Simulation summary

At the DFT (r2SCAN) level, a Ga atom (bonded to 4 O; 3.07 Å from the defect) at interstitial H (charge -1; as H on metal; nearest metals Ga at 1.5 Å, Ga at 3.0 Å, In at 3.0 Å, Ga at 3.1 Å and Ga at 3.2 Å) in indium gallium oxide (amorphous, 3 In per 1 Ga) (remark: such values missed their lab check; a learned potential made the glass; usually not the lowest form at this charge) shows a ⁷¹Ga QCC (C_Q) of 24.3 MHz and an asymmetry parameter η of the electric field gradient tensor of 0.05.
According to rev-vdW-DF2, 5L-MoS2 in the AbA/BcB/AbA/CaC/AbA stacking configuration (stacking written from the bottom layer up, anion sites capitalized) (remark: not checked against measurements) has an in-plane lattice constant held at the single-layer value of 3.163 angstrom, a per-interface interlayer cohesive energy of 22.66 meV/Å², an electrostatic potential step Δφ across the slab (vacuum above minus below) of 0.2 mV and a perpendicular 2D polarization P⊥ (positive from bottom to top) of 0.002 pC/m.
At the LAK on r²SCAN geometries level, an H atom (neighbours Ga at 1.60 Å (which has 3 O), Zn at 1.85 Å (4 O), Zn at 2.20 Å (2 O); nearest O at 2.67 and 2.68 Å) at an O vacancy holding one H (charge -1; as H on metal; the missing O was bonded to 1 Ga and 2 Zn; nearest metals Zn at 1.9 Å, Ga at 2.0 Å, Zn at 2.1 Å, Ga at 2.6 Å and Zn at 2.9 Å) in amorphous InGaZnO4 (remark: such values missed their lab check, which had only other elements; a learned potential made the glass; metals trap two of the electrons, and in HSE06 such forms are almost never as stable as charge +1; includes a lasting rearrangement of the glass) shows a quadrupolar coupling C_Q(²H) of 0.075 MHz and an asymmetry parameter η of the electric field gradient tensor of 0.28.
At the r²SCAN+rVV10//PBE0-D3(BJ) level, the gas-phase reaction SiF2(CH3)2 → SiF2CH3 + CH3 shows a heat of reaction, ΔH, at 298 K of 381.6 kJ mol⁻¹.
At the r²SCAN ΔSCF on HSE06 geometries level, an O atom (bonded to 2 Zn at 1.85 to 1.87 Å and 1 In at 2.01 Å; 3.8 Å from the defect's centre; at the interface) at an O vacancy with added F (charge +1; 0.8 Å into the amorphous InGaZnO4 from the interface) in a stack of amorphous HfO2 on an amorphous InGaZnO4 substrate (remark: atoms' shifts narrowly missed their lab check; one small model of the interface; includes a wider rearrangement of the stack; atoms move off their sites) shows an O 1s core-level shift relative to the same atom in the defect-free structure of 0.51 eV.
At the LAK level, In3Te4 (R-3m) (r2SCAN structure) (remark: without dispersion, so weakly bound layers or chains may lie too far apart) shows a ρ₀λ product along a (constant mean free path approximation) of 30.9 ×10⁻¹⁶ Ω m², a ρλ along the c axis at constant λ of 221 ×10⁻¹⁶ Ω m² and a resistivity times electron mean free path (same λ for all states, from the directional mean of the conductivity) of 43.4 ×10⁻¹⁶ Ω m².
At the HSE06-D3(BJ)//r²SCAN+rVV10 level, a neutral Ge atom on Si's site in H-covered Si(001)-2×1, strained by +3.0% in its plane (surface supercell of 2.51 nm²) (remark: r2SCAN+rVV10 missed its lab check) shows an energy change on moving the atom from the ninth layer to the top layer of 0.10 eV, an E(layer 2) − E(layer 9) of -0.02 eV, an energy change on moving the atom from the ninth to the third layer, between dimer rows of -0.05 eV, a ΔE_seg (L9 → L3, sub-dimer-row site), <0 favourable of 0.05 eV, a layer-9-to-layer-4 segregation energy, inter-row position, negative values favour segregation of -0.04 eV and a segregation energy from the ninth to the fourth atomic layer (under a dimer row), negative if favourable of 0.04 eV.
According to LAK on r²SCAN geometries, an In atom (bonded to 4 O and 1 H; to 5 O without the defect; 1.83 Å from the defect) at interstitial H (charge -1; as H on metal; nearest metals Ga at 1.8 Å, In at 1.8 Å, Zn at 2.9 Å, In at 3.0 Å and In at 3.3 Å) in amorphous In-Ga-Zn-O (In:Ga:Zn = 3:1:2) (remark: such values missed their lab check, which had only other elements; a learned potential made the glass; usually not the lowest form at this charge) has an indium-115 quadrupolar coupling C_Q of -265 MHz.
At the B3LYP-D4/C-PCM level, the fourth transition state in the aqueous cleavage of the Si-O bond of SiF3-OGe(OH)3 (a cluster model of SiGe's oxide) by F⁻ (3 further explicit waters, etchant at 1 mol/L, associative path; at this point: Si-O breaks) shows a Si–O(leaving group) distance of 2.611 angstrom and a magnitude of the imaginary wavenumber of 47 cm^-1.
According to HSE06 on r²SCAN geometries, an O atom (bonded to 1 In and 3 Ga; 3.73 Å from the defect) at interstitial H (charge -1; as a hydroxyl; nearest metals Ga at 2.4 Å, Ga at 2.5 Å, Ga at 2.5 Å, Ga at 2.8 Å and In at 2.9 Å) in indium gallium oxide (amorphous, 1 In per 1 Ga) (remark: such values missed their lab check; a learned potential made the glass; it may ionize in a larger cell; metals trap two of the electrons, and in HSE06 such forms are almost never as stable as charge +1; includes a lasting rearrangement of the glass; the sign means little, as η is near 1) has a C_Q (e²qQ/h) of ¹⁷O of 2.82 MHz.
At the rev-vdW-DF2 level, C2 on the (110) surface of molybdenum precovered with 14.3 oxygen atoms per nm² (A = 1.12 nm²) (remark: the surface itself rearranges; the layer rearranges into a higher form than its reference, and a lower one may exist; an adsorbed atom has sunk below the surface; the search may have missed a lower arrangement of the layer) shows a net Bader charge of the adsorbate of -2.17 e, a Δφ on adsorption of -0.48 eV and a maximum harmonic vibrational wavenumber of the adsorbate of 810 cm^-1.
At the transition-state theory on PBE0-D3(BJ) level, the gas-phase reaction SiHMe(OEt)2 + HF → SiHF(OEt)2 + CH4 (remark: not checked against measurements; the barrier from the reactants' complex may be much higher) shows a log10(k′/s⁻¹), with k′ the pseudo-first-order rate constant at 100 Pa co-reactant and 200 °C of -11.9, a log10(k′/s⁻¹), with k′ the pseudo-first-order rate constant at 100 Pa co-reactant and 300 °C of -9.5 and a log10(k′/s⁻¹), with k′ the pseudo-first-order rate constant at 100 Pa co-reactant and 400 °C of -7.8.
At the PBEsol on r²SCAN+rVV10 geometries level, an unsupported 10-cation-layer (011) slab cleaved from ferroelectric o-HfO2 (Pca21) (polar axis: c, adsorbates: none) (remark: not checked against measurements; it may have no barrier to the lower form; only metastable) shows a difference in vacuum energy level, positively poled face minus negatively poled face of -2.65 eV.
According to HSE06 on r²SCAN geometries, a Ga atom (bonded to 4 O; 3.03 Å from the defect) at an O vacancy holding one H (charge +1; as H on metal; the missing O was bonded to 1 In, 1 Ga and 2 Zn; nearest metals Zn at 1.9 Å, Zn at 2.0 Å, Ga at 2.9 Å, Ga at 3.0 Å and In at 3.7 Å) in amorphous In-Ga-Zn oxide (In:Ga:Zn = 4:2:3) (remark: such values missed their lab check; a learned potential made the glass; includes a lasting rearrangement of the glass) has a ⁷¹Ga QCC (C_Q) of 17.2 MHz.
At the optB86b-vdW level, an antiparallel bilayer of HfS2 midway between AbC AcB and AbC BaC stacking (at -4% biaxial strain, sites lettered from the bottom, anions in capitals) (remark: not checked against measurements; sensitive to the choice of valence shells) shows a stacking energy with respect to AbC AcB of 10.78 meV per unit cell and a vdW gap d_vdW (atomic plane to atomic plane) of 3.077 angstrom.
At the PBEsol on rescaled r²SCAN geometries level, a free-standing 0.24 nm thick (100) film of PtAl (P213) (2 atomic layers, both faces Al/Pt-terminated and cut 0.92 Å above the next Al/Pt layer, 300 K, current along the more conductive in-plane <100> axis) (remark: not checked against measurements) shows a ballistic conductance per unit width of 4.21 G₀/nm, a ballistic conductance normalised to cross-sectional area of 1.34 ×10¹⁵ S/m², a ballistic conductance per unit area normalised by its bulk value of 6.42 and a (σ/τ)/(σ/τ)_bulk at equal constant τ of 10.8.
According to B2GP-PLYP-D3(BJ)//ωB97X-D3(BJ), the gas-phase dissociative ionization e⁻ + Se(NH2) → Se⁺ + NH2 + 2 e⁻ (remark: not checked against measurements) has a reaction threshold energy from thermochemistry at 0 K of 12.31 eV.
According to BEEF-vdW on rescaled rev-vdW-DF2 geometries, Ti in place of one Cu atom 2.5 Å below the Cu(110) surface (remark: the same calculation in rev-vdW-DF2 missed its lab check on pure metals) has an E_sub (Ti replacing Cu, solid Ti and Cu as references) of 0.06 eV and a ΔE_seg (this site minus the equivalent site at 3.7 Å depth) of -0.24 eV.
At the ωB97M-V/C-PCM//B3LYP-D4 level, the aqueous cleavage of the Al-O bond of Al(OH)2(H2O)-OAl(OH)2(H2O) (a cluster model of Al2O3) by acid hydrolysis with H3O⁺ (3 further explicit waters, etchant at 1 mol/L, hydrolysis) (remark: this method missed its lab check; the metal has fewer neighbors than in many solids, so may react far more easily than its film; the metal may hold too few waters; ωB97M-V's barriers on metals are below measured ones; forms with a further bridge, which can be much lower, were left out) shows a free energy of activation ΔG_act (25 °C, max. rise from reactants or any prior minimum) of 70.2 kJ mol⁻¹ and a log10 k (Eyring, per bond, k in s⁻¹, 25 °C, 1 M etchant) of 0.5.
At the rev-vdW-DF2//r²SCAN+rVV10 level, hexafluorobutadiene adsorbed on α-cristobalite SiO2(101) with 4.9 single silanols per nm² (molecular adsorption, coverage 0.61 nm⁻²) (remark: the same calculation in r2SCAN+rVV10 missed its lab check) shows a ΔE_ads (negative means binding) of -0.42 eV.
According to CCSD(T)//ωB97X-D3(BJ), gaseous SiMe2(OSiH3) (name: dimethyl(siloxo)silicon) (remark: not checked against measurements) has an ionization energy without geometry relaxation of 7.41 eV, an IP_ad of 6.10 eV, an electron affinity at the fixed neutral geometry of 0.53 eV, an adiabatic electron affinity EA_ad of 1.23 eV and a VDE of the anion of 1.92 eV.
According to HSE06 on r²SCAN geometries, 3C-SiC (space group F-43m) doped with 3.0×10²¹ cm⁻³ In occupying 6.25% of the C sites (neutral dopants in a periodic supercell, undoped r2SCAN lattice parameters, without SOC) (remark: not checked against measurements; the valence band edge is ill-defined) has a theoretical VBM-referenced mean energy of the in-gap impurity band (IB) of 1.55 eV, a theoretical lower edge of the in-gap impurity band relative to the VBM of 1.05 eV, a theoretical E_max(in-gap impurity band) − Ev of 2.15 eV, an electron filling of the in-gap dopant band of 83 %, an In character of the in-gap impurity band of 31 % and a weight of the in-gap impurity band on the neighbors of In of 26 %.
According to scalar-relativistic Hartree-Fock, an isolated pair of neutral Si and Os atoms (lowest electronic state found, head-on collision, by centre-of-mass energy) (remark: not checked against measurements; lacks spin-orbit coupling, which matters here) has a r_min at 1 eV of 1.823 angstrom, a r_min at 3 eV of 1.721 angstrom, a r_min at 10 eV of 1.534 angstrom, a r_min at 30 eV of 1.311 angstrom, a r_min at 100 eV of 1.041 angstrom and a r_min at 300 eV of 0.804 angstrom.
According to B2GP-PLYP-D3(BJ)//ωB97X-D3(BJ), the gas-phase dissociative ionization e⁻ + AlCl2(SMe) → AlCl(SMe)⁺ + Cl + 2 e⁻ (remark: not checked against measurements) has a reaction threshold energy from thermochemistry at 0 K of 12.15 eV.
According to transition-state theory on ωB97M-V//r²SCAN+rVV10, the reaction N-Hf(NH2)2(NEtMe)* + NH3 → N-Hf(NH2)3* + HNEtMe (co-reactant's ligand exchange; following N-H* + Hf(NEtMe)4 → N-Hf(NEtMe)3* + HNEtMe and then N-Hf(NEtMe)3* + NH3 → N-Hf(NH2)(NEtMe)2* + HNEtMe and then N-Hf(NH2)(NEtMe)2* + NH3 → N-Hf(NH2)2(NEtMe)* + HNEtMe; the grafted Hf is bonded to one NH and one NH2 of the surface) on NH2/NH-terminated β-Si3N4(0001) (6.0 NH2 nm⁻², 6.0 NH nm⁻²) (surface supercell of 1.50 nm²) (remark: r2SCAN+rVV10 missed its lab check on barriers) has a log10 k (s⁻¹) for barrier crossing from the adsorbed state, 300 °C of 5.6 and a log10 k (s⁻¹) for barrier crossing from the adsorbed state, 400 °C of 6.6.
According to r²SCAN on r²SCAN+rVV10 geometries, an La_Hf–V_O pair at the 180° domain wall lying in the (010) plane of the polar o-phase (Pca2₁) of HfO2 (with tetragonal displacements inverted across the wall and no slip of the polar layers, giving local Pbca order, defect associate of charge +1 occupying (0, 0, 0) and (0.25, -0.25, -0.25) in reduced coordinates of the nonpolar parent, 3-fold oxygen site, 53 Å² of wall per associate, wall motion taking oxygen across the cation plane) (remark: not checked against measurements; the defect partly reverses its neighbours; the defect changes its form as the wall passes; a layer can be half reversed, so the wall's places are only nominal; the defect's form is only metastable; a lower path may be missing; a lower form on the path isn't counted; a well on the path isn't counted; uncorrected for its images' field, which can attract the wall) has an activation energy for the domain wall to step through the defect (easier direction) of 1.094 eV and a barrier to the wall stepping through the defect in the less favorable direction of 1.271 eV.
At the CCSD(T)//PBE0-D3(BJ) level, the gas-phase reaction W(OH)5 → W(OH)4 + OH (remark: not checked against measurements) shows a bond dissociation enthalpy, ΔH_298 of 395.3 kJ mol⁻¹.
At the DD-PBE0 on HSE06 geometries level, a defect pair of an O interstitial and a substitutional B impurity at the C site (O_i–B_C) in 4H-CSi (4H polytype, charge 0, spin 1/2, on the hexagonal site of C, about Cs symmetry, nucleus: Si with 1 O at 1.85 Å, 3 C at 1.86 to 1.91 Å and 1 B at 2.09 Å, 2.09 Å from the atom with the most spin) (remark: this charge is never the stable one; the isotropic part lacks core polarization) shows a Si-29 contact hyperfine constant of -55.2 MHz and an axial spin-dipolar term b of the ²⁹Si A-tensor (A∥ = a_iso + 2b) of -17.7 MHz.
According to rev-vdW-DF2, C2H6* → C2H5* + H* on Al/Ir-terminated IrAl(110) has a d(C–H) at the transition state for the bond being cleaved of 1.52 angstrom, a ν_imag of the transition state (magnitude, slab frozen) of 766 cm^-1, a net adsorbate charge at the transition state from Bader analysis of -0.05 e and a zero-point energy contribution to the forward activation barrier of -0.10 eV.
At the transition-state theory on r²SCAN+rVV10 level, bis(tert-butylimido)bis(dimethylamido)molybdenum adsorbed on a full inhibitor layer of aniline (bound by aniline + OH* → C6H6N* + H2O; 4.5 per nm²), less one molecule per cell, on amorphous Al2O3 with 7.2 OH/nm² (supercell area of 1.11 nm²) (remark: not checked against measurements; crowded by its periodic images; one patch of a glass that a learned potential made; the slab has a lower form; with estimated vibrations) shows an Arrhenius Ea for molecular desorption at 250 °C of 0.75 eV, a base-10 logarithm of the Arrhenius A factor for non-dissociative desorption in s⁻¹ at 250 °C of 19.7, a log10 of the molecular desorption rate constant in s⁻¹ at 150 °C of 10.8 and a log10 of the molecular desorption rate constant in s⁻¹ at 250 °C of 12.5.
According to DFT (r2SCAN), polar orthorhombic (Pca21) Hf0.5Zr0.5O2 with B on 12.5% of the cation sites and compensating vacancies on 3.12% of the O sites (stress-free, one quasi-random Hf14Zr14B4O62 cell) (remark: not checked against measurements) has a unit-cell edge length a of 5.249 angstrom, a lattice constant b of 5.114 angstrom and a lattice parameter c of 5.024 angstrom.
At the harmonic transition-state theory on optB88-vdW//rev-vdW-DF2 level, the elementary step *WO2Cl2 + *AlH3 → *AlH3Cl + *WO2Cl on the W(110) surface (remark: the same calculation in rev-vdW-DF2 missed its lab check on barriers) shows a log10(k_rev/s⁻¹) at 300 °C, per site at unit coverages of -2.8.